According to HSE06, LiNaCs$_{2}$Se$_{2}$ [P$\bar{4}$m2, #115] has a calculated bandgap energy of 3.20 eV.

At the HSE06 level, Al$_{3}$Co$_{2}$Mg [P4/mmm, #123] (at the lattice parameters of MgRu$_{2}$Al$_{3}$) shows a calculated bandgap energy of 0.00 eV.

According to optB86b-vdW, Mg2Pb2SnS5 [R3m] has a calculated bandgap energy of 0.37 eV.

According to SG4, Ag2Se3Mo3O16 [C2] has a calculated bandgap energy of 2.24 eV.

According to HSE06, Au$_{4}$Ca$_{4}$AsP$_{3}$ [Fmm2, #42] has a calculated bandgap energy of 0.00 eV.

According to DSH, CdHgC4N4Se4 [I-4] has a calculated bandgap energy of 4.64 eV.

According to TASK, CdZn$_{3}$SSe$_{2}$Te [Cm, #8] has a calculated bandgap energy of 2.18 eV.

At the DSH+SOC level, Ba2AuO2Cl [R-3m] shows a calculated bandgap energy of 5.00 eV.